L12 Tl3Y was studied in derived from the RPA on formation and cohesion (on PBEsol's orbitals), where its compound formation energy per thallium atom in the random phase approximation equals -0.39 eV.